First-principles data

## NaSn5 (space group P-421m), In substituting for Na, 1 in 4
DFT (r2SCAN) results
mean distance between the dopant and its 12 nearest neighbours: 3.597 Å
volumetric strain based on volume per atom: 0.728 %

## Cu (space group Fm-3m), Zn substituting for Cu, 1 in 27
DFT-PBE results
mean distance between the dopant and its 12 nearest neighbours: 2.589 Å

## La3YO6 (space group Pm, No. 6), F at the O position (site 6 of 6), x_F = 8.33%
DFT (r2SCAN) results
remark: doubtful: the result may have an error that comes from the set-up or the analysis
mean distance between the dopant and its 12 nearest neighbours: 2.873 Å

## Mg6CuSn (space group Amm2), In substituting for Mg (site 1 of 4), 8.33% In
DFT-PBE results
mean distance between the dopant and its 12 nearest neighbours: 3.235 Å
volumetric strain based on volume per atom: 1.761 %